Computed values

Pt2SnSiS2 [P21] by AM05 => formation energy referenced to the Pca21 phases of PtSiS and PtSnS 46.21 meV per atom